Simulation summary

With PBEsol, we obtain for monoclinic HfSi5Ge5C in Cm an average Hf-site bond length (2 nearest neighbors) of 2.194 Å.